compound, space group, system, functional, remark, result
(101) face of α-cristobalite (SiO2) bearing 4.9 single silanols (≡Si–OH) per square nanometre, -, "reaction Mg-O-H* + Zr(NMe2)4 → Mg-O-Zr(NMe2)3* + HNMe2 (next cycle's ligand exchange; following O-H* + MgCp2 → O-Mg(C5H5)* + CpH and then O-Mg(C5H5)* + H2O → O-Mg(OH)* + CpH; the grafted Mg is bonded to two O and one OH of the surface), simulation box cross-sectional area: 1.63 nm2", HSE06-D3(BJ)//r²SCAN+rVV10, the starting surface has a lower form, energy of the slab's lowest unoccupied state relative to the vacuum level after reaction and removal of any gas-phase product -0.86 eV
C-type Y2O3, -, "Mn on Y's site, on the Y site with 6 O neighbours at a mean 2.28 Å, net spin 3 μB at charge +1 and 4 μB at charge 0", r2SCAN meta-GGA, such values missed their lab check, PL band width W(0 K) for electron capture by the +1 state 0.56 eV
HfSiO4, I4_1/amd, "Y-on-Hf substitution adjacent to a Si-on-Hf antisite (Y(Hf)–Si(Hf)), charge -2, spin 1/2, about C1 symmetry, nucleus: O with 2 Si at 1.65 to 1.75 Å and 1 Hf at 2.31 Å, 1.75 Å from the atom with the most spin", r²SCAN on HSE06 geometries, in a test radical the isotropic part was over 25% off the all-electron value, isotropic ¹⁷O hyperfine constant A_iso -73.8 MHz; ¹⁷O anisotropic HFCC A_aniso (A∥ = A_iso + 2A_aniso) -7.21 MHz
zinc-blende GaAs, F-43m, "Cu on Ga's site next to S on As's site, in its lowest form at each charge", HSE06 hybrid DFT, -, "formation energy change ΔE_form of the defect in charge state 0 for a -1.5% hydrostatic change in cell volume -64 meV; formation energy change ΔE_form of the defect in charge state 0 for a +1.5% hydrostatic change in cell volume 59 meV; ΔEf at -2% biaxial strain in the (001) plane, lowest-energy defect orientation, q = 0 -188 meV; ΔEf at +2% biaxial strain in the (001) plane, lowest-energy defect orientation, q = 0 10 meV; formation enthalpy change of the defect in charge state 0 with uniaxial loading along [110] to -1% strain, preferred orientation -77 meV; formation enthalpy change of the defect in charge state 0 with uniaxial loading along [110] to +1% strain, preferred orientation 6 meV"
β-Ga2O3, -, "Ir-on-Ga substitution (Ir(Ga)), Ga(oct) site, charge state 0, directional average", HSE06 (partly with r²SCAN force constants) + T-matrix and Boltzmann transport, the same calculation in r2SCAN missed its lab check, lattice thermal conductivity at 300 K for a defect concentration of 1 × 10¹⁷ cm⁻³ 16.2 W m⁻¹ K⁻¹; κL at 300 K with 1 × 10¹⁸ defects/cm³ 16.2 W m⁻¹ K⁻¹; κL at 300 K with 1 × 10¹⁹ defects/cm³ 16.1 W m⁻¹ K⁻¹; phonon thermal conductivity at 300 K and a defect density of 1 × 10²⁰ cm⁻³ 14.9 W m⁻¹ K⁻¹; phononic thermal conductivity at 300 K with 1 × 10²¹ defects per cubic centimetre 9.77 W m⁻¹ K⁻¹
"thermal ALD of Ru on Ru(0001) from Ru(EtCp)2, then H2O", -, "doses: 10 Pa for 2 s then 100 Pa for 10 s, with 5 s purges", a mean-field microkinetic model on r²SCAN+rVV10//rev-vdW-DF2 (worse than guessing on published processes), "this model missed its lab check; the model has no sink for the precursor's carbon, so any that stays limits growth; no growth of Ru, with solid C favoured; that may be false, as this functional puts deposition too far uphill; the cycles swing, perhaps falsely, and their mean is taken", net growth per cycle of ruthenium at a deposition temperature of 300 °C 0.056 atoms/nm²
bare zinc-blende ZnS(110), -, "surface Zn atom (bonded to 3 S, and to N of the adsorbate; 0.2 Å below the adsorbate-free surface's top heavy atom) beside intact adsorbed pyridine, surface coverage 0.82 nm⁻²", PBEsol ΔSCF on r²SCAN+rVV10 geometries, "its lab check passed, but had no case like this", binding energy offset of the zinc 2p3/2 photoemission peak from the substrate's own peak -0.24 eV
diamond cubic Si, -, "substitutional Te adjacent to substitutional Sn (Te(Si)–Sn(Si)), total magnetic moment 0 μB for q = +2 and 1 μB for q = +1", HSE06 hybrid DFT, "other motions may carry the capture; such barriers missed their lab check, and real ones can be far lower", "Eb (Marcus), electron capture, q = +2 0.92 eV"
non-crystalline In–Ga–Zn oxide with [In]:[Ga]:[Zn] = 2:3:1, -, "In atom (neighbours O at 2.11, 2.22, 2.27 and 2.42 Å; nearest metal Zn at 3.22 Å; 2.07 Å from the defect) with the most spin in its sphere at an O vacancy holding one H (charge 0; as H on metal; the missing O was bonded to 1 In, 1 Ga and 1 Zn; nearest metals Ga at 1.9 Å, Zn at 2.0 Å, In at 2.1 Å, In at 3.2 Å and In at 3.2 Å)", HSE06 on r²SCAN geometries, not checked against measurements; a learned potential made the glass; it may ionize in a larger cell; this method's Ga and In couplings were 30 to 70% too small in two measured radicals; the isotropic part lacks core polarization; this form is never the stable one in HSE06, a_iso(¹¹⁵In) 8234 MHz; smallest-magnitude principal value of the ¹¹⁵In hyperfine tensor 8160 MHz; second-strongest principal hyperfine coupling to the indium-115 nucleus 8164 MHz; strongest principal hyperfine coupling to the indium-115 nucleus 8378 MHz
CaF2(111), -, "reaction Ca* + 2 F* + SiI4(g) → Ca vacancy + CaFI(g) + SiFI3(g) at a top Ca atom (originally bonded to 7 F), 1.52 nm² cell", r²SCAN+rVV10, this method missed its lab check on which materials etch, ΔE_overall per atom removed 5.60 eV
gaseous SnCl2(NMe2), -, name: dichloro(dimethylamido)tin, binary-encounter-Bethe (BEB) theory on Hartree-Fock orbitals with an ωB97M-V threshold, this method missed its lab check; its ionization threshold is unsure, maximum total electron ionization cross section σ_max 17.6 Å²
m-HfO2, -, "Sn-on-Hf substitution adjacent to a Nb-on-Hf substitution (Sn(Hf)–Nb(Hf)), charge -2, spin 1/2, about C1 symmetry, nucleus: O with 1 Hf at 2.01 Å, 1 Nb at 2.02 Å and 1 Sn at 2.25 Å, 2.02 Å from the atom with the most spin", HSE06 hybrid DFT, -, ¹⁷O principal hyperfine coupling constant (smallest in magnitude) -5.83 MHz; ¹⁷O HFC principal value Aii (second largest in magnitude) 8.31 MHz; ¹⁷O principal hyperfine coupling constant (largest in magnitude) 10.4 MHz; core-polarization contribution to the ¹⁷O isotropic hyperfine coupling constant 1.94 MHz
4H-SiC(0001) slab with one H adsorbed on every first-layer Si atom, -, "band of the antisymmetric C-H stretch of CH3 bonded to N (the 2nd highest in wavenumber of 3 such; 3 modes per cell) at the reacting site after the step Si-H* + Hf(NMe2)4 → Si-Hf(NMe2)3* + HNMe2, computational cell 1.0 nm² in area", DFT (PBEsol), not checked against measurements; the product may have lower forms, infrared band strength per cell for out-of-plane polarisation 3.5 km/mol
β-Si3N4(0001) with 6.0 NH2 and 6.0 NH per nm², -, "etch step (*N)SiF3 + H2S(g) → *NH + SiF3(SH)(g) (H2S breaking the last Si-N back bond; once the site has reacted with 2 HF; the site also has a dative bond), 1.50 nm² cell", r²SCAN+rVV10, this method missed its lab check on barriers; other bonds change too; the reference surface relaxed to a lower form, "intrinsic activation barrier (referenced to the adsorbed reactants) 1.21 eV; ETS (relative to separated reactants) 0.83 eV; reverse barrier from the adsorbed products 1.28 eV; overall Ea (max. rise from any state to a later one, incl. desorption) 1.21 eV"
complex of Ru(C2H5)Cl3 with Al(C2H5)2Cl formed when RuCl4 and Al(C2H5)3 exchange ligands in the gas phase, -, spin-zero state, ωB97X-D3(BJ), -, sum of Hirshfeld charges on the atoms of the first reactant -0.19 e
Ruddlesden-Popper phase Sr4Sn3O10, -, "stress-free P21/c crystal, undistorted RP cell directions, a no longer than b", PBEsol on r²SCAN+rVV10 geometries, not checked against measurements; the Ruddlesden-Popper cell can't hold tilts that may lower it, "average BEC of Sr along a 2.46 e; avg. Sr Born effective charge (BEC, bb component) 2.46 e; mean cc component of the Born effective charge tensor of Sr 2.59 e; average BEC of Sn along a 4.28 e; avg. Sn Born effective charge (BEC, bb component) 4.28 e; mean cc component of the Born effective charge tensor of Sn 3.98 e"